Simulation summary

HSE06 + spin-orbit coupling run on junction between Ga0.375Al0.625As and Ga0.75Al0.25As, strained to GaAs (001) finished: ΔEc (Ga0.75Al0.25As relative to Ga0.375Al0.625As) = -0.115 eV, ΔEv (Ga0.375Al0.625As relative to Ga0.75Al0.25As) = -0.217 eV, calculated bandgap of Ga0.375Al0.625As = 1.95 eV, calculated bandgap of Ga0.75Al0.25As = 1.62 eV
r²SCAN+rVV10 run on KMgF3 (110)/Sr2NBr (10-14) finished: ideal work of separation = 0.523 J/m², shortest interatomic distance across the interface = 2.45 Å, interface dipole barrier = 0.0467 eV
r²SCAN+rVV10 run on YGe (111)/Ga2AsP (100) [zincblende (110)] finished: shortest interatomic distance across the interface = 2.47 Å, interface dipole barrier = -1.08 eV
r²SCAN+rVV10 with HSE06 band edges run on monolayer PtSe2 on 1T-TaS2 (remark: this method failed a lab check: a barrier's change between two contacts, against spectra) finished: Schottky barrier Φn = 0.965 eV, Schottky barrier Φp = 0.777 eV
r²SCAN+rVV10 with HSE06 band edges run on Ir (001) on top of CaZrO3 (001) (orthorhombic perovskite type) finished: Schottky barrier Φn = 2.51 eV
r²SCAN+rVV10 run on Hf (10-10)/Nb3B2 (100) finished: ideal work of separation = 4.27 J/m², shortest interatomic distance across the interface = 2.42 Å, V_CPD = -0.130 eV
r²SCAN+rVV10 with HSE06 band edges run on TiO2 (112) [I41/amd] on Si3Ge (112) [diamond structure (110)], fit 3 finished: ΔEv (TiO2 relative to Si3Ge) = -2.83 eV, ΔEc (TiO2 relative to Si3Ge) = -0.0603 eV
r²SCAN+rVV10 with HSE06 band edges run on Li3Sb (111) covered by Ti2AlN (0001) (remark: this method failed a lab check: a barrier's change between two metals on one substrate) finished: Schottky barrier Φn = -0.109 eV, Schottky barrier Φp = 1.14 eV
r²SCAN+rVV10 run on TiN (100)/SiC2N4 (100) finished: shortest interatomic distance across the interface = 1.72 Å, interface dipole barrier = -3.16 eV
r²SCAN+rVV10 with HSE06 band edges run on TlF (100) on orthorhombic CsPbBr3 (010) finished: ΔEv (TlF relative to CsPbBr3) = -0.609 eV, ΔEc (TlF relative to CsPbBr3) = 1.22 eV
r²SCAN+rVV10 with HSE06 band edges run on AgCl (110) on SnO2 (100), fit 3 finished: ΔEv (AgCl relative to SnO2) = 2.42 eV, ΔEc (AgCl relative to SnO2) = 1.92 eV
r²SCAN with HSE06 band edges run on AlSb (001)–Ti3SiC2 interface (remark: this method failed a lab check: a barrier's change between two contacts on one III–V crystal; this method failed a lab check: a barrier's change between two nitrides or other such compounds on Si or Ge) finished: Schottky barrier Φn = 0.903 eV, Schottky barrier Φp = 0.668 eV